r²SCAN run on Zn₂Sc (P6₃/mmc, no. 194), point defect Sc_Zn× (12-fold site), supercell of 36 atoms, under zinc-rich conditions finished: E_form = 2.1 eV
r²SCAN run on Sc3Ni2Ga (P4/mmm) finished: lattice parameter a = 3.181 Å, unit-cell parameter c = 9.857 Å, crystal density = 5.362 g cm⁻³, mean nearest-neighbour distance = 2.749 Å, closest atom–atom distance = 2.710 Å
r²SCAN run on InRhIrZr (I4̄m2, no. 119), point defect V_Rh×, supercell of 32 atoms finished: D(E) averaged from about 0.4 eV below to about 0.4 eV above EF = 0.345 states/eV per atom
GAM run on Cu₃CaSi₂Ge₂O₁₂ (C2/m, no. 12) (remark: doubtful) finished: electron effective mass m* = 4.95 mₑ
DFT-LDA run on In₂Au (Fm3̄m, no. 225), point defect Mn_Au, 1 of 8 replaced (remark: doubtful: a missing or small moment may come from starting with too little spin, or none) finished: substitution energy = 2.0 eV
PET-MAD-S 1.6 (machine-learned potential) run on Al₂Ba₃GeSi (Imm2, no. 44) (remark: without LO-TO splitting) finished: highest optical phonon frequency at Γ = 350 cm^-1
HSE run on Ru₄WV₅(110) surface (P4/mmm, no. 123), film thickness 8.5 Å finished: vacuum work function = 4.8 eV
r²SCAN run on Ca5InGa2 (Fmmm), neutral Ca-on-In antisite, 32-atom cell finished: mean radial displacement of the defect's first coordination shell (positive outward) = 0.176 Å, maximum atomic displacement in the host lattice = 0.226 Å
r2SCAN+rVV10 run on Pb₃Ba, (0001) surface slab, thickness t ≈ 14 Å finished: D(E) averaged from about 0.2 eV below to about 0.2 eV above EF = 0.417 states/eV per atom
r²SCAN run on Al₂NiSr (R3m, no. 160), point defect Ag_Ni, with 12.5% silver finished: lattice parameter a = 4.271 Å, unit-cell parameter c = 17.11 Å, ⟨d⟩ from the doped site to its 6 NNs = 2.642 Å, volumetric strain based on volume per atom = 1.568 %
vdW-DF2 run on Si₄PN₃ (C2/m, no. 12) finished: mixing energy relative to SiN and SiP in the Pnnm structure = 262.6 meV/atom
PET-OMat-S+D3(BJ) (machine-learned potential) run on AuN₂Te (P1̄, no. 2) finished: formation energy per atom = 0.0 eV/atom
GGA-PBEsol run on AlIn₂Zr₃ (P4/mmm, no. 123) finished: wavenumber of the lowest-lying optical phonon at the Brillouin zone centre (negative if imaginary) = 78.28 cm^-1
HSE run on CuPd₂As (Fm3̄m, no. 225), point defect Li_Cu, 1 of 8 replaced finished: D(E) averaged from about 0.4 eV below to about 0.4 eV above EF = 0.322 states/eV per atom
GGA-PBEsol run on CdI3 (C2), Br substituting for I (site 2 of 4), 1 in 36 finished: theoretical max. energy gap near EF = 1.746 eV, theoretical gap between the highest occupied and lowest unoccupied levels = 1.746 eV
GGA-PBEsol run on Al₆Cu₃Mn(112̄0) surface (P3m1, no. 156), film thickness 4.1 Å (remark: doubtful) finished: D(E) averaged from about 0.2 eV below to about 0.2 eV above EF = 0.516 states/eV per atom
optPBE-vdW run on double perovskite WNiCa₂O₆, point defect Mn_Ni, 1 of 4 replaced (remark: doubtful: it includes the strain energy of another functional's geometry) finished: substitution energy = -1.5 eV
GGA-PBEsol run on MoTa₃ (P1̄, no. 2), point defect Ta_Mo×, supercell of 32 atoms finished: D(E) averaged from about 0.4 eV below to about 0.4 eV above EF = 1.071 states/eV per atom
GGA-PBEsol run on TiSmGe(100) surface (I4/mmm, no. 139), film thickness 6.0 Å finished: vacuum work function = 3.3 eV
HSE run on IrMnHf₂(110) surface (P4/mmm, no. 123), film thickness 11.2 Å finished: theoretical band gap = 0.0 eV
HSE run on Sn₅Ge₇ (P3, no. 143), point defect Ga_Sn (next to 1 Ge and 3 Sn), 1 of 15 replaced finished: D(E) averaged from about 0.4 eV below to about 0.4 eV above EF = 0.114 states/eV per atom
GGA-PBEsol run on Ba2SnGe (Amm2), (010) surface, 7.7 Å film finished: D(E) averaged from about 0.2 eV below to about 0.2 eV above EF = 1.028 states/eV per atom
GGA-PBEsol run on Al₃FeSc₄(110) surface (P4/mmm, no. 123), film thickness 6.8 Å finished: vacuum work function = 4.0 eV
HSE run on In₂Te₃(101̄1) surface (R3̄c, no. 167), film thickness 12.2 Å (remark: doubtful: it includes the strain energy of another functional's geometry) finished: surface energy per unit area = 0.0 J m-2
r²SCAN run on K3NaZn2Sn2 (Pm), Sr substituting for K (site 3 of 3), 1 in 12 finished: substitution energy = -0.4 eV
GGA-PBEsol run on Mo₂N₃ (Cm, no. 8) (remark: without LO-TO splitting) finished: highest optical phonon frequency at Γ = 799 cm^-1
MACE-MPA-0 (machine-learned potential) run on Sc₃Se₂S₂ (C2/m, no. 12) finished: volume = 21 Å³/atom
GGA-PBEsol run on ZrTiFe2H2 (C2/m) finished: bulk elastic modulus = 184 GPa
optB88-vdW run on PdLaMg₂ (Cmcm, no. 63), point defect Cd_Mg, 1 of 12 replaced (remark: doubtful: it includes the strain energy of another functional's geometry) finished: substitution energy = -0.2 eV
r2SCAN+SOC run on Pd₂LaMgGe₂(101̄0) surface (P3̄m1, no. 164), film thickness 7.5 Å finished: vacuum work function = 4.5 eV
GGA-PBEsol run on AgYCa₂Se₄ (P2/m, no. 10) finished: volume = 24 Å³/atom
PBEsol+D3(BJ) run on ZnBeTe₂(112̄0) surface (P3m1, no. 156), film thickness 10.3 Å finished: theoretical minimum direct band gap = 2.227 eV